First-principles data

AgAuGa2Se4 in I-4, +0.75% uniaxial strain along [100] by DFT (r2SCAN) → mean atomic volume 24.7 Å³/atom
Hf3Fe2Ni in P4/mmm by DFT-PBEsol → mean atomic volume 15.1 Å³/atom